Simulation summary

[r2SCAN] Al vacancy on the Al-terminated (111̄) surface of C2/m CuAl, top atoms shifted to the lowest form found in the cut's own cell, cell with β = 125° (remark: not checked against measurements; its lowest form is Al vacancy plus Al on Cu's site plus Cu on Al's site; another, rearranged cut of this plane is lower; this form of the face wouldn't be stable in equilibrium): effective formation energy, measured from the perfectly stoichiometric bulk crystal at 300 °C = 0.40 eV
[RPBE] Si-site vacancy at the Si/Ti-terminated surface of the Mn₅Si₃-type Ti₅Si₃(101̄1) slab, ideal cut, lowest-energy termination (remark: not checked against measurements; uses lower magnetic states in which it wasn't relaxed): effective formation energy, measured from the perfectly stoichiometric bulk crystal at 300 °C = 0.33 eV
[PBEsol] Al2Lu (space group Fd-3m), Al on Lu's site paired with one Lu vacancy (remark: the same calculation in r2SCAN missed its lab check on diffusion in compounds): effective defect formation energy in the stoichiometric compound at 300 °C = 3.59 eV
[r2SCAN] orthorhombic Ru₂Si (space group Pnma), native Si interstitial (remark: not checked against measurements): effective defect formation energy in the stoichiometric compound at 300 °C = 2.96 eV
[r2SCAN] cubic AlPt (space group P2₁3), aluminum-on-platinum-site plus platinum monovacancy pair (remark: this method missed its lab check on diffusion in compounds): effective defect formation energy in the stoichiometric compound at 300 °C = 3.88 eV
[r2SCAN] ScAl (space group Pm-3m), Sc vacancy (remark: this method missed its lab check on diffusion in compounds): effective defect formation energy in the stoichiometric compound at 300 °C = 0.74 eV
[r2SCAN] Al adatom on Al-terminated fluorite AuAl2(111), ideal cut, lowest-energy termination (remark: not checked against measurements; this ideal face wouldn't be stable in equilibrium): effective formation energy, measured from the perfectly stoichiometric bulk crystal at 300 °C = 0.07 eV
[RPBE] Zr vacancy on Al-terminated D023 Al3Zr(110), ideal cut, lowest-energy termination (remark: not checked against measurements; its lowest form is Al vacancy plus Al on Zr's site): effective formation energy, measured from the perfectly stoichiometric bulk crystal at 300 °C = 1.72 eV
[r2SCAN] cubic Al₃Sc (scandium trialuminide) (space group Pm3̄m), native Al interstitial (remark: not checked against measurements): effective defect formation energy in the stoichiometric compound at 300 °C = 3.09 eV
[PBEsol] Hf(ads) on the CrB-type HfAl(001) surface (Al/Hf termination), ideal cut (remark: not checked against measurements; its lowest form is Hf on Al's site plus Al adatom; this ideal face wouldn't be stable in equilibrium): effective formation energy, measured from the perfectly stoichiometric bulk crystal at 300 °C = 0.09 eV
[r2SCAN] the Al adatom on Al/Ni-terminated CsCl-type NiAl(110), ideal cut (remark: not checked against measurements): effective formation energy, measured from the perfectly stoichiometric bulk crystal at 300 °C = 1.26 eV
[r2SCAN] Mo3Si (space group Pm-3n), Si vacancy (remark: this method missed its lab check on diffusion in compounds): effective defect formation energy in the stoichiometric compound at 300 °C = 3.02 eV
[RPBE] cubic OsSi (osmium monosilicide) (space group Pm3̄m), native Os interstitial (remark: not checked against measurements): effective defect formation energy in the stoichiometric compound at 300 °C = 7.87 eV
[r2SCAN] Si adatom on the CuAl₂-type Ta₂Si(110) surface with mixed Si/Ta termination, ideal cut, lowest-energy termination (remark: not checked against measurements; this ideal face wouldn't be stable in equilibrium): effective formation energy, measured from the perfectly stoichiometric bulk crystal at 300 °C = 0.14 eV
[PBEsol] Si(ads) on the Fe₂P-type Pd₂Si(0001) surface (Pd/Si termination), ideal cut, lowest-energy termination (remark: not checked against measurements; the crystal distorts easily, so it may depend on the cell): effective formation energy, measured from the perfectly stoichiometric bulk crystal at 300 °C = 0.78 eV
[PBEsol] Si vacancy on Si-terminated fluorite NiSi2(111), ideal cut, lowest-energy termination (remark: not checked against measurements; which defect holds an off-stoichiometry is unsure; this ideal face wouldn't be stable in equilibrium): effective formation energy, measured from the perfectly stoichiometric bulk crystal at 300 °C = 0.77 eV